compound, case, method, remark, ⁶⁷Zn quadrupole coupling constant (C_Q) [MHz]
amorphous 2:1:3 indium-gallium-zinc oxide, "Zn atom (bonded to 4 O at 1.88 to 2.03 Å), defect-free, melt-quenched sample 6", r²SCAN with semicore states, such values missed their lab check; a learned potential made the glass, 20.6